Simulation summary

ReOsB4 (Amm2)
functional: DFT-r2SCAN
energy of formation: -0.38 eV/atom

Ag3Be2AuSi2Se8 (P-4)
functional: DFT-r2SCAN
energy of formation: -0.44 eV/atom

Hf7SnO16 (I-4m2)
functional: DFT-PBEsol
energy of formation: -3.28 eV/atom

BaBOF3 (P2_1/c)
functional: rev-vdW-DF2
energy of formation: -3.43 eV/atom